rev-vdW-DF2 run on NH2 adsorbed on TiN(111) terminated by a NH monolayer that continues the N sublattice, associative (non-dissociative) adsorption at 1.08 nm⁻² (remark: an idealized termination; at best metastable, as a reacted form is lower in r2SCAN+rVV10; a bond of the surface opens) finished: shortest bond from adsorbate N to surface Ti = 1.92 Å
r²SCAN+rVV10 run on ZrCp(NMe2)3 adsorbed on hydroxylated anatase TiO2(001), with 4.7 terminal OH per nm², associative (non-dissociative) adsorption at 0.78 nm⁻² (remark: the real surface's reconstruction is left out; at best metastable, as a reacted form is lower in r2SCAN+rVV10) finished: shortest bond from adsorbate N to surface Ti = 2.28 Å, shortest hydrogen bond (O-H···N, from the surface's H to the acceptor) = 1.87 Å, largest change in Zr-N bond length on adsorption = 0.157 Å, largest change in Zr-C bond length on adsorption = -0.080 Å, largest change in C-H bond length on adsorption = 0.031 Å
vdW-DF2 run on NH3 on clean Ti(0001), associative (non-dissociative) adsorption at 0.84 nm⁻² finished: shortest bond from adsorbate N to surface Ti = 2.27 Å
rev-vdW-DF2 run on SiBrN(CH3)2 adsorbed on Si-terminated TiSi(210) (axes b < c < a) finished: shortest bond from adsorbate N to surface Ti = 2.34 Å, shortest bond from adsorbate Si to surface Ti = 2.42 Å, shortest bond from adsorbate Si to surface Si = 2.65 Å, shortest bond from adsorbate Br to surface Ti = 2.77 Å, longest C-N bond length within the adsorbate = 1.49 Å, N-Si bond length within the adsorbate = 1.83 Å